{"formula": "TmVMn4Fe7", "sg": "Imm2, #44", "xc": "GGA-PBE", "unit cell dimension a [Å]": 4.603, "unit-cell edge length b [Å]": 8.339, "cell length c [Å]": 8.374}
{"formula": "zinc blende InAs", "measured": "a = 6.06 Å (unstrained), density 5.667 g/cm³ (zincblende)", "xc": "DFT-LDA", "unit cell dimension a [Å]": 6.028, "theoretical density [g/cm^3]": 5.753, "average nearest-neighbor distance ⟨d_NN⟩ [Å]": 2.610, "minimum distance from As to its nearest neighbors [Å]": 2.610, "longest center-to-vertex distance in the As coordination polyhedron [Å]": 2.610}
{"formula": "ZrMoO5", "sg": "Pm, #6", "case": "(010) plane strained biaxially by +1%", "xc": "GGA-PBEsol", "unit cell dimension a [Å]": 3.961, "unit-cell edge length b [Å]": 3.756, "cell length c [Å]": 6.541, "theoretical density [g/cm^3]": 4.599, "average nearest-neighbor distance ⟨d_NN⟩ [Å]": 1.882, "minimum distance from O to its nearest neighbors [Å]": 1.767}
{"formula": "ordered Hf0.25Zr0.25Ti0.5Si2", "sg": "Cm, #8", "case": "under an applied pressure of 6 GPa", "xc": "GGA-PBE", "unit cell dimension a [Å]": 7.149, "unit-cell edge length b [Å]": 7.166, "cell length c [Å]": 7.173, "theoretical density [g/cm^3]": 5.507, "average nearest-neighbor distance ⟨d_NN⟩ [Å]": 2.510, "minimum distance from Zr to its nearest neighbors [Å]": 2.649}
{"formula": "InPS4", "sg": "I-4, #82", "measured": "a = 5.59 Å (tetragonal), density 3.16 g/cm³ (tetragonal)", "xc": "GGA-PBE", "unit cell dimension a [Å]": 5.849, "cell length c [Å]": 9.144, "theoretical density [g/cm^3]": 2.910, "average nearest-neighbor distance ⟨d_NN⟩ [Å]": 2.137, "minimum distance from S to its nearest neighbors [Å]": 2.060, "longest center-to-vertex distance in the S coordination polyhedron [Å]": 2.060}
{"formula": "wurtzite LiF", "case": "(11-20) plane strained biaxially by -2%", "measured": "unstrained LiF (Fm-3m): density 2.635 g/cm³ (298 K)", "xc": "GGA-PBEsol", "unit cell dimension a [Å]": 3.070, "cell length c [Å]": 4.705, "theoretical density [g/cm^3]": 2.196, "average nearest-neighbor distance ⟨d_NN⟩ [Å]": 1.854, "minimum distance from Li to its nearest neighbors [Å]": 1.854, "longest center-to-vertex distance in the Li coordination polyhedron [Å]": 1.869}
{"formula": "Sb2S3", "sg": "R-3m, #166", "measured": "Sb2S3 (stibnite, Pnma): density 4.6276 g/cm³ (298 K, X-ray diffraction)", "xc": "PBE+D3(BJ)", "unit cell dimension a [Å]": 3.883, "cell length c [Å]": 27.16, "theoretical density [g/cm^3]": 4.771, "average nearest-neighbor distance ⟨d_NN⟩ [Å]": 2.707, "minimum distance from S to its nearest neighbors [Å]": 2.665, "longest center-to-vertex distance in the S coordination polyhedron [Å]": 2.872}
{"formula": "Sr2ScNbO6", "sg": "Amm2, #38", "xc": "GGA-PBEsol", "unit cell dimension a [Å]": 8.058, "unit-cell edge length b [Å]": 5.714, "cell length c [Å]": 5.743, "theoretical density [g/cm^3]": 5.138, "average nearest-neighbor distance ⟨d_NN⟩ [Å]": 2.090}